r2SCAN+rVV10 predicts that an unsupported 7-cation-layer HfO2 (010) slab cleaved from the monoclinic P21/c phase (no adsorbates) (remark: this method missed its lab check) has an interlayer relaxation between cation layers 1 and 2 relative to the bulk (numbered from the surface, averaged over both faces) of -8.1 %, an interlayer relaxation between cation layers 2 and 3 relative to the bulk (numbered from the surface, averaged over both faces) of 1.5 % and an interlayer relaxation between cation layers 3 and 4 relative to the bulk (numbered from the surface, averaged over both faces) of -0.3 %.
r2SCAN+rVV10 predicts that an unsupported 6-cation-layer Hf0.5Zr0.5O2 (001) slab cleaved from the antipolar Pbca phase (indexed with a = 10.0 Å, b = 5.2 Å, c = 5.1 Å, alternating Hf/Zr planes, +1.5% in-plane biaxial strain, unpassivated) (remark: this method missed its lab check) has an interlayer relaxation between cation layers 1 and 2 relative to the bulk (numbered from the surface, averaged over both faces) of 0.2 %, an interlayer relaxation between cation layers 2 and 3 relative to the bulk (numbered from the surface, averaged over both faces) of 1.7 % and an interlayer relaxation between cation layers 3 and 4 relative to the bulk (numbered from the surface, averaged over both faces) of 0.7 %.
r2SCAN+rVV10 predicts that a free-standing (100) slab of nonpolar orthorhombic (Pbcn) ZrO2 with 2 cation layers (hkl relative to a 5.0 Å × 5.6 Å × 5.2 Å cell, unpassivated) (remark: this method missed its lab check; the Pbcn crystal isn't quite a minimum; the film left that phase as it relaxed, and what it became depends on the search) has an interlayer relaxation between cation layers 1 and 2 relative to the bulk (numbered from the surface, averaged over both faces) of 9.3 %.